Simulation summary

Nb14TaZr (Cmmm) | r2SCAN | average Bader volume of Zr 15.6 Å^3 | average Bader volume of Ta 20.4 Å^3 | average Bader volume of Nb 18.3 Å^3
GaInHgCl4 (C2/m) | r2SCAN+rVV10 | average Bader volume of Hg 42.3 Å^3 | average Bader volume of In 27.8 Å^3 | average Bader volume of Ga 10.9 Å^3 | average Bader volume of Cl 33.6 Å^3
CrVP4O14 (P1) | r2SCAN+U | average Bader volume of Cr 7.6 Å^3 | average Bader volume of V 6.1 Å^3 | average Bader volume of P 2.8 Å^3 | average Bader volume of O 15.6 Å^3
SnCo6Sc12 (Im-3) | r2SCAN | average Bader volume of Sc 13.7 Å^3 | average Bader volume of Co 24.0 Å^3 | average Bader volume of Sn 42.1 Å^3